DFT results

[PBEsol ΔSCF on r2SCAN+rVV10 geometries] a-InGaZnO₄ (6.9 OH/nm²), Hf atom (bonded to 4 N, and to O of the surface) of intact adsorbed Hf(NMe2)4, surface coverage 0.86 nm⁻² (remark: not checked against measurements; one small patch, and a learned potential made the glass; the surface is metastable, as it has a lower form; less sure for a transition metal in a compound): core-level Hf 4f7/2 binding-energy shift (relative to Hf bonded to 4 N in gaseous Hf(NMe2)4) = -0.05 eV
[collision-limit rate theory on ωB97M-V//ωB97X-D3(BJ)] the gas-phase ligand exchange NbF5 + BH3 → NbHF4 + BH2F (remark: not checked against measurements; no saddle was found, and the real rate may be far lower): log10 of an upper bound on the reaction probability per collision (100 °C, high-pressure limit) = -0.4, log10 of an upper bound on the reaction probability per collision (200 °C, high-pressure limit) = -0.3, log10 of an upper bound on the reaction probability per collision (300 °C, high-pressure limit) = -0.2, log10 of an upper bound on the reaction probability per collision (400 °C, high-pressure limit) = -0.1